Calculated properties

r²SCAN gives Th$_2$Au (I4/mcm, tetragonal) a ρ$_{calc}$ of 13.08 g/cm³, a formation energy with respect to competing phases of -2 meV per atom, a cohesive energy per atom of 5.56 eV/atom and a DOS at the Fermi level of 1.14 per eV per atom.